DFT results

Formula; Space group; Case; Functional; Remark; E_form [eV]
V15Rh; Pm-3m, No. 221; point defect Rh_V^{0} (site 2 of 4), Rh-rich case, periodic cell with 32 atoms; r2SCAN; -; -1.89
MgPdGa; P-6m2; neutral Ga-on-Pd antisite, 36-atom cell, from the pure elements; optB88-vdW; doubtful: it includes the strain energy of another functional's geometry; 1.34
AuCu7Sn8; P2/m, No. 10; point defect V_Cu^{0} (site 2 of 5), pure-element reservoirs, 32-atom supercell; AM05; doubtful: it includes the strain energy of another functional's geometry; 0.51
KNaTeBr6; P312; neutral Li interstitial, 27-atom cell, from the pure elements; PET-OMat-S (machine-learned potential); -; -1.84
Pb6S2Se3Te; P-3m1, No. 164; point defect V_Se^{0} (site 2 of 2), pure-element reservoirs, 36-atom supercell; optB88-vdW; -; 2.34
MgAl4O7; C2/c, No. 15; point defect Al_i^{0}, pure-element reservoirs, 48-atom supercell; r2SCAN; -; 4.99
ordered HfS0.25Se0.75Te; Pm, No. 6; point defect V_Hf^{0} (site 1 of 4), pure-element reservoirs, 24-atom supercell; SG4; doubtful: it includes the strain energy of another functional's geometry; 4.44
Zr2VSe6; -; neutral vanadium antisite on the Zr site in a sheet, pure-element reservoirs, 36-atom supercell; r²SCAN+D3(BJ)-ATM; doubtful: it includes the strain energy of another functional's geometry; 2.34
Ca2AgZn2P3; P6_3/mmc, No. 194; point defect P_Zn^{0}, pure-element reservoirs, 48-atom supercell; PET-OMat-S (machine-learned potential); -; 2.17
Pb3Zr2TiO9; P3m1, No. 156; point defect V_O^{0} (next to 1 Ti), pure-element reservoirs, 30-atom supercell; LDA; doubtful: it includes the strain energy of another functional's geometry; 5.09
Mg2Cd4SeTe5; Pmm2; neutral Te vacancy (site 3 of 5), 24-atom cell, from the pure elements; LDA; doubtful: it includes the strain energy of another functional's geometry; 2.95
ordered NbAs0.375P0.625; Cmm2, No. 35; point defect P_As^{0} (site 1 of 2), pure-element reservoirs, 32-atom supercell; PET-MAD-S 1.6 (machine-learned potential); -; -0.71
Ca5Ag3; Fmmm, No. 69; point defect Ag_i^{0}, Ag-rich case, periodic cell with 32 atoms; MACE-MPA-0 (machine-learned potential); -; 0.38
Hf2ZrNbN4; P4/mmm; neutral N vacancy (next to 2 Hf, 2 Nb and 2 Zr), 32-atom cell, from the pure elements; r2SCAN; doubtful; 2.48
HfNbSeTe3; Pm, No. 6; point defect V_Nb^{0}, pure-element reservoirs, 24-atom supercell; rVV10; -; 2.18
PtSSe; P3m1, No. 156; point defect Se_Pt^{0} (next to 6 S), pure-element reservoirs, 36-atom supercell; SevenNet-0 (machine-learned potential); doubtful: it includes the strain energy of another functional's geometry; 2.09
Ba2ZnUO6; Fm-3m; neutral Zn-on-Ba antisite, 30-atom cell, from the pure elements; SOGGA; doubtful: it includes the strain energy of another functional's geometry; 4.91
ZrCu4Zn; F-43m, No. 216; point defect Cu_Zr^{0}, pure-element reservoirs, 24-atom supercell; PBEsol; -; 1.77
BaGaAlS4; P4/nbm; neutral Ga interstitial, 28-atom cell, from the pure elements; r2SCAN; -; 2.10
Cr8Ru; I4/mmm, No. 139; point defect C_i^{0}, Ru-rich case, periodic cell with 27 atoms; PBEsol; -; 1.50
Ga7P3As2Sb2; P1; neutral Ga vacancy (site 1 of 7), 28-atom cell, from the pure elements; MS-PBEl; doubtful: it includes the strain energy of another functional's geometry; 2.26
La2Cu3Ga4Ge; P-4m2, No. 115; point defect Ge_Cu^{0} (4-fold site), pure-element reservoirs, 40-atom supercell; r2SCAN; -; -0.08
Sr2Zn3Ga5; P-4m2, No. 115; point defect H_i^{0}, pure-element reservoirs, 30-atom supercell; PBEsol; -; -0.09
LaBi2AlO6; R3, No. 146; point defect V_O^{0} (3-fold site), pure-element reservoirs, 30-atom supercell; HSE06; doubtful: it includes the strain energy of another functional's geometry; 3.41
Ba2Sr2Cu; P4/mmm, No. 123; point defect Cu_i^{0}, pure-element reservoirs, 30-atom supercell; HSE06; doubtful: it includes the strain energy of another functional's geometry; 0.21
RuCuZn2; P4/mmm; neutral Ru vacancy, 32-atom cell, from the pure elements; vdW-DF-cx; doubtful: it includes the strain energy of another functional's geometry; 1.13
In2Ga2P3As; Amm2; neutral In-on-P antisite (site 1 of 2), 32-atom cell, from the pure elements; HSE06; doubtful: it includes the strain energy of another functional's geometry; 2.93
Mg4La2RhAg; Amm2, No. 38; point defect V_Mg^{0} (next to 2 Ag, 5 La, 4 Mg and 1 Rh), pure-element reservoirs, 32-atom supercell; PBEsol; -; 1.63
Hg4ZnSe2Te3; Imm2; neutral Se interstitial, 30-atom cell, from the pure elements; MS0; doubtful: it includes the strain energy of another functional's geometry; 0.96
BaAu2SnSb; I-4m2, No. 119; point defect V_Sn^{0}, pure-element reservoirs, 25-atom supercell; optB88-vdW; doubtful: it includes the strain energy of another functional's geometry; 0.18
Y4Cu2ZnGa; R-3m, No. 166; point defect Ga_Y^{0} (next to 4 Cu, 1 Ga and 3 Zn), pure-element reservoirs, 32-atom supercell; r2SCAN; -; 0.76
ordered Cd0.5Hg0.5S0.5Se0.5; Cm, No. 8; point defect V_S^{0} (site 4 of 4), pure-element reservoirs, 32-atom supercell; PBEsol+D3; doubtful: it includes the strain energy of another functional's geometry; 3.42